Calculated properties

[r2SCAN meta-GGA] interstitial F near the interface of amorphous HfO2 on amorphous InGa3Zn2O8, 0.1 Å into the amorphous HfO2 from interface 1, bonded to 1 Hf + 1 Zn at charge +1, bonded to 2 Hf + 1 Zn at charge -1, Fermi level at the VBM of amorphous InGa3Zn2O8, against F2 molecules (remark: one site in one model; not checked against measurements): formation energy (charge -1) = -0.68 eV
[optB88-vdW//rev-vdW-DF2] cyclo[C(CH2CH3)CH2CH2CH2CHCH](ads) on Mo(321) (remark: the same calculation in rev-vdW-DF2 missed its lab check): formation energy (against CH4(g) and H2(g)) = 4.37 eV